| compound | case | method | remark | result |
|---|---|---|---|---|
| Al on W's site in a stack of orthorhombic Hf0.5Zr0.5O2 between W(001) electrodes | in the electrode's outer plane at interface 1, at a site bonded to 2 Hf + 8 W, 7.5×10¹³ per cm² | r²SCAN | one site in one model; not checked against measurements | formation energy at the electrode's Fermi level (against fcc Al and bcc W) -1.03 eV |
| V_O in a TiN(001)/m-HfO2(010)/TiN(001) stack | 4.4 Å from the electrode's outer plane at interface 2, in the monoclinic HfO2, at a site bonded to 4 Hf, 9.4×10¹³ per cm² | LAK | one site in one model; not checked against measurements | formation energy at the electrode's Fermi level (against O2 molecules) 6.14 eV; scavenging energy to move this site's O into the electrode (negative if favourable) (on an inner site of the electrode's N, which is pushed towards the interface or into it) 6.40 eV; scavenging energy to move this site's O into the electrode (negative if favourable) (in a vacancy of N that the electrode already has) 1.70 eV; energy to move this site's O to the nearer interface (negative if favourable) 0.62 eV |
| Al substituting for Hf in a stack of monoclinic HfO2(010) sandwiched between Mo(110) electrodes with 5.6 extra O atoms/nm² | 8.0 Å from the electrode's outer plane at interface 1, in the monoclinic HfO2, at a site bonded to 7 O, 9.4×10¹³ per cm² | HSE06 | one site in one model; a hybrid's energy for a metal is a doubtful reference; not checked against measurements | formation energy at the electrode's Fermi level (against fcc Al and hcp Hf) 2.45 eV |
| interstitial H in a stack of orthorhombic Hf0.5Zr0.5O2 between TiN(111) electrodes | 8.0 Å from the electrode's outer plane at interface 1, in the orthorhombic Hf0.5Zr0.5O2, 6.3×10¹³ per cm² | HSE06 | one site in one model; includes a wider rearrangement of the stack; run without spin; only one void was searched; not checked against measurements | formation energy at the electrode's Fermi level (against H2 molecules) 0.30 eV |
| an O vacancy in a stack of amorphous HfO2 between Ti3AlC(001) electrodes | 3.6 Å from the electrode's outer plane at interface 2, in the amorphous HfO2, at a site bonded to 3 Hf, 7.2×10¹³ per cm² | HSE06 | one site in one model; includes a false magnetism of the electrode; far spins add noise; not checked against measurements | formation energy at the electrode's Fermi level (against O2 molecules) 6.58 eV; scavenging energy to move this site's O into the electrode (negative if favourable) (between the electrode's inner atoms) 2.36 eV; scavenging energy to move this site's O into the electrode (negative if favourable) (in a vacancy of C that the electrode already has) 1.00 eV; energy to move this site's O to the nearer interface (negative if favourable) 1.29 eV |
| V_O in an amorphous-Al2O3 stack between TaN(001) electrodes | 2.1 Å from the electrode's outer plane at interface 2, at a site bonded to 3 Al + 1 Ta, 8.0×10¹³ per cm² | LAK | one site in one model; the defect moves or rebonds away from this site; not checked against measurements | formation energy at the electrode's Fermi level (against O2 molecules) 3.98 eV; energy to move this site's O to the nearer interface (negative if favourable) -1.53 eV |
| O vacancy in a stack of monoclinic HfO2(001) sandwiched between TaN(001) electrodes | 1.9 Å from the electrode's outer plane at interface 2, at a site bonded to 2 Hf + 1 Ta, 7.5×10¹³ per cm² | HSE06 | one site in one model; includes another atom's leaving its site; not checked against measurements | formation energy at the electrode's Fermi level (against O2 molecules) 4.32 eV; scavenging energy to move this site's O into the electrode (negative if favourable) (between the electrode's inner atoms) 2.26 eV; scavenging energy to move this site's O into the electrode (negative if favourable) (in a vacancy of N that the electrode already has) 1.85 eV; energy to move this site's O to the nearer interface (negative if favourable) -1.35 eV |
| interstitial H in a stack of amorphous SiO2 sandwiched between Mo(110) electrodes, with an excess of 1.8 O per nm² | 1.0 Å from the electrode's outer plane at interface 1, 8.9×10¹³ per cm² | r²SCAN | one site in one model; not checked against measurements | formation energy at the electrode's Fermi level (against H2 molecules) -0.72 eV |
| interstitial hydrogen in a monoclinic HfO2(010) stack between W(110) electrodes | 2.0 Å from the electrode's outer plane at interface 1, 9.4×10¹³ per cm² | LAK | one site in one model; not checked against measurements | formation energy at the electrode's Fermi level (against H2 molecules) -0.80 eV |
| C on O's site in a stack of amorphous Al2O3 between Mo(110) electrodes with 6.2 more O per nm² | 0.9 Å from the electrode's outer plane at interface 1, at a site bonded to 1 Al + 3 Mo, 8.9×10¹³ per cm² | LAK | one site in one model; the defect moves or rebonds away from this site; includes another atom's leaving its site; includes a wider rearrangement of the stack; not checked against measurements | formation energy at the electrode's Fermi level (against graphite and O2 molecules) 3.27 eV |
| Si site occupied by Mg in a stack of amorphous SiO2 between two Ru(0001) contacts with an extra 1.1 O per nm² | 2.8 Å from the electrode's outer plane at interface 1, at a site bonded to 4 O, 10.5×10¹³ per cm² | LAK | one site in one model; not checked against measurements | formation energy at the electrode's Fermi level (against hcp Mg and Si) 0.61 eV |
| interstitial H in a heterostructure of amorphous SiO2 between TaN(001) electrodes carrying 4.0 extra O per square nanometre | 8.2 Å from the electrode's outer plane at interface 1, in the amorphous SiO2, 8.0×10¹³ per cm² | r²SCAN | one site in one model; includes a wider rearrangement of the stack; only one void was searched; not checked against measurements | formation energy at the electrode's Fermi level (against H2 molecules) -1.85 eV |
| La_Zr in the TiN(001)/a-ZrO2/TiN(001) stack with 5.2 excess O per nm² | 8.9 Å from the electrode's outer plane at interface 1, in the amorphous ZrO2, at a site bonded to 6 O, 8.6×10¹³ per cm² | HSE06 | one site in one model; includes a wider rearrangement of the stack; a hybrid's energy for a metal is a doubtful reference; not checked against measurements | formation energy at the electrode's Fermi level (against double hcp La and hcp Zr) 0.43 eV |
| Al replacing Hf in the Pt(111)/m-HfO2(010)/Pt(111) MIM stack | 3.1 Å from the electrode's outer plane at interface 1, in the monoclinic HfO2, at a site bonded to 7 O, 9.4×10¹³ per cm² | LAK | one site in one model; the defect moves or rebonds away from this site; run without spin; not checked against measurements | formation energy at the electrode's Fermi level (against fcc Al and hcp Hf) 1.90 eV |
| interstitial O in a stack of amorphous HfO2 and amorphous SiO2 between TiN(001) electrodes with 1.7 more O per nm² | 2.0 Å from the electrode's outer plane at interface 2 (with the amorphous SiO2), 8.6×10¹³ per cm² | LAK | one site in one model; not checked against measurements | formation energy at the electrode's Fermi level (against O2 molecules) -2.76 eV |
| oxygen vacancy in Ru(0001)/a-Al2O3/Ru(0001) stack | 9.4 Å from the electrode's outer plane at interface 1, in the amorphous Al2O3, at a site bonded to 4 Al, 10.5×10¹³ per cm² | r²SCAN | one site in one model; includes a wider rearrangement of the stack; a lone defect's would differ; not checked against measurements | formation energy at the electrode's Fermi level (against O2 molecules) 4.02 eV; scavenging energy to move this site's O into the electrode (negative if favourable) (between the electrode's inner atoms) 4.96 eV; energy to move this site's O to the nearer interface (negative if favourable) 0.90 eV |
| N-for-O substitution in the amorphous Al2O3 layer of an W(110)-electrode stack | 1.4 Å from the electrode's outer plane at interface 1, at a site bonded to 1 Al + 3 W, 8.8×10¹³ per cm² | HSE06 | one site in one model; not checked against measurements | formation energy at the electrode's Fermi level (against N2 molecules and O2 molecules) 2.01 eV |